[HSE06-D3//r2SCAN+rVV10] trisilylamine adsorbed on amorphous SiO2 with 4.1 OH per nm², molecular adsorption, coverage 0.69 nm⁻² (remark: the same calculation in r2SCAN+rVV10 missed its lab check; one small patch, and a learned potential made the glass; the surface is metastable, as it has a lower form): E_ads (negative for stable adsorption) = -0.92 eV